GdYCu<sub>2</sub>O<sub>2</sub>S<sub>2</sub> [P4mm, no. 99] by HSE06 => theoretical least direct gap 2.74 eV
TlSrPO<sub>4</sub> [P2<sub>1</sub>/m, no. 11] by HSE06 => theoretical least direct gap 5.50 eV, theoretical band gap with spin-orbit coupling 5.27 eV, theoretical least direct gap with spin-orbit coupling 5.28 eV
Cs3NdAs2O6 [P-3m1, #164] by HSE06 (remark: 4f levels left out) => theoretical least direct gap 4.39 eV
K<sub>2</sub>Se<sub>5</sub>S<sub>4</sub> [P1, no. 1] by HSE06 => theoretical least direct gap 1.89 eV, theoretical band gap with spin-orbit coupling 1.74 eV
Ba<sub>2</sub>NiN<sub>2</sub> [I4/mmm, no. 139] by HSE06 => theoretical least direct gap 1.91 eV
AgHf2TeO8 [Cmmm] by HSE06 => theoretical least direct gap 2.13 eV, theoretical band gap with spin-orbit coupling 2.09 eV
Mn(SeO<sub>4</sub>)<sub>2</sub> [C2/m, no. 12] by HSE06 => theoretical least direct gap 3.54 eV
C<sub>17</sub>H<sub>16</sub>F<sub>2</sub>O<sub>2</sub> [P-1, no. 2] by HSE06 => theoretical least direct gap 4.52 eV, theoretical band gap with spin-orbit coupling 4.49 eV